Computed values

Within LC-ωPBE, Cd2HfSnO6 (space group R3) (+3% biaxial strain in the (0001) plane, other dimensions held) is found to have a calculated smallest direct gap of 8.601 eV.